Computed values

Calculations on a regular Si–N bond near the nitrided SiO₂/Si(110) interface (0.2 Å into the amorphous SiO2 from interface 1, total charge 0, reaction: Si-N + H2 → Si-H + H-N) with r²SCAN + transition-state theory with a kT/h prefactor (remark: one path at one site in one model; may include a change elsewhere in the stack; not checked against measurements) yield a log10 of the zero-point-corrected forward rate per second (at 125 °C) of 0.2, a log10 of the zero-point-corrected forward rate per second (at 400 °C) of 5.6, a log10 of the zero-point-corrected reverse rate per second (at 125 °C) of -8.6 and a log10 of the zero-point-corrected reverse rate per second (at 400 °C) of 0.4.
With HISS + transition-state theory with a kT/h prefactor, we obtain for missing O atom near the interface of a GeO₂ film on Ge(001) (5.1 Å into the amorphous GeO2 from interface 2, total charge 0, reaction: Ge-Ge + HF → Ge-F + H-Ge) (remark: one path at one site in one model; may include a change elsewhere in the stack; not checked against measurements) a log10 of the zero-point-corrected forward rate per second (at 125 °C) of -1.0, a log10 of the zero-point-corrected forward rate per second (at 400 °C) of 4.9, a log10 of the zero-point-corrected reverse rate per second (at 125 °C) of -16.7 and a log10 of the zero-point-corrected reverse rate per second (at 400 °C) of -4.4.